DFT results

According to HSE06 hybrid DFT, Sr6SnPbNF (F-43m) (remark: without LO-TO splitting) has a highest phonon wavenumber at q = 0 (without LO–TO splitting) of 376 cm-1.